First-principles data

* orthorhombic Ca2SnSe4 (Pbam): SevenNet-0 (machine-learned potential) formation energy -1.28 eV/atom
* tetragonal V3Cr5 (P4/mmm): mBEEF formation energy 0.07 eV/atom
* trigonal Cs2ThI6 (P-3m1): PBEsol formation energy -1.62 eV/atom
* tetragonal aluminum arsenide (P42/mnm): LDA formation energy -0.39 eV/atom; vs measured: AlAs (F-43m): formation enthalpy -116.3 kJ/mol (298.15 K)
* ScVN2 (R-3m): PET-MAD-S 1.6 (machine-learned potential) formation energy -1.72 eV/atom
* triclinic CuAg3Si2Se6 (P1): HSE06 formation energy -0.37 eV/atom
* trigonal PbAg2Se2 (P-3m1): LDA formation energy -0.19 eV/atom
* rhombohedral SrCaAuGa (R3m): MS-B86bl (remark: doubtful: it includes the strain energy of another functional's geometry) formation energy -0.57 eV/atom
* monoclinic Hg2AtBr3 (Cm): PET-MAD-S 1.6+D3(BJ) (machine-learned potential) formation energy -0.65 eV/atom
* trigonal Ta2WSnTe8 (P3m1): HSE06 (remark: doubtful: it includes the strain energy of another functional's geometry) formation energy -0.19 eV/atom
* monoclinic IrRhPt10 (C2/m): PET-OMAD-S (machine-learned potential) formation energy 0.01 eV/atom
* K2NiF4-type rubidium tetrafluorozincate: HSE06 formation energy -2.72 eV/atom
* orthorhombic CaGa2S2Se2 (Cccm): optB88-vdW formation energy -1.16 eV/atom
* trigonal ZnCd2Hg3Te6 (P3m1): PET-MAD-S 1.6+D3(BJ) (machine-learned potential) formation energy -0.36 eV/atom
* ErCoZn (Imma): r2SCAN (remark: doubtful: it relaxed to a cell whose proportions differ from the given one's by over 8%) formation energy -0.23 eV/atom
* monoclinic ordered Hf0.5Ti0.5S2 (C2/c): optB88-vdW (remark: doubtful: it includes the strain energy of another functional's geometry) formation energy -1.65 eV/atom
* hexagonal YNiGa (P63/mmc): PBEsol formation energy -0.63 eV/atom
* hexagonal NiCo2SiGe (P-6m2): MS-B86bl formation energy -0.24 eV/atom
* trigonal NaLiHfF6 (P312): rSCAN (remark: doubtful: it includes the strain energy of another functional's geometry) formation energy -3.67 eV/atom
* cubic La4O (Pm-3m): r2SCAN formation energy -1.23 eV/atom
* SnSb2S2Te2 (R3m): LDA formation energy -0.27 eV/atom
* monoclinic InAuI2 (C2/m): PBEsol formation energy -0.34 eV/atom
* orthorhombic Na4TlI5 (Immm): HSE06 formation energy -1.33 eV/atom
* LaYCu2O4 (P-6m2), 2 + 2 superlattice: r2SCAN formation energy -2.56 eV/atom
* tetragonal Ti2TaBi (P4/mmm): r2SCAN formation energy -0.12 eV/atom
* orthorhombic Na2PdO2 (Cmc21): r2SCAN+D3(BJ)-ATM formation energy -1.26 eV/atom
* tetragonal TiHfAu (P4/nmm): SevenNet-0 (machine-learned potential) (remark: doubtful: it relaxed to a cell whose proportions differ from the given one's by over 8%) formation energy -0.31 eV/atom
* orthorhombic Ga3P2As (C222): PET-OMAD-S (machine-learned potential) formation energy -0.37 eV/atom
* Co3InN (Pm-3m): LDA (remark: doubtful: it includes the strain energy of another functional's geometry) formation energy -0.23 eV/atom
* tetragonal Pb5Sb2OTe (P4/mmm): r2SCAN+rVV10 formation energy -0.30 eV/atom
* hexagonal Ti6GaSi (P-6m2): r2SCAN formation energy -0.43 eV/atom
* La2CoNiO6 (R-3): BLYP (remark: doubtful: it includes the strain energy of another functional's geometry) formation energy -2.33 eV/atom